Simulation summary

Crystal	Case	Theory	Remark	Bader charge on the Ru atom [e]	Total magnetisation [μB]
Ru interstitial in a-WO3	charge state 0, averaged over the lowest-energy site in each cell	r2SCAN meta-GGA	a learned potential made the glass; charge or spin leaves the guest in some cells	1.18	1